Computed values

HSE06 predicts that a Si dangling bond (backed by three Si, a model of the Pb1 centre) with added Br near the interface of SiO2 on Si(001) (0.7 Å into the Si from interface 2) (remark: one site in one model; the site was built around H, so may be tight; a lower structure may be missing; not checked against measurements) has a passivation energy E_pass vs. molecular Br2 (E_F = E_v + E_g/2 of Si, exothermic if negative) of -1.68 eV and an energy change on passivation by HBr, giving off 1/2 H2, with the Fermi level at the centre of the silicon band gap (negative if energy is released) of -1.13 eV.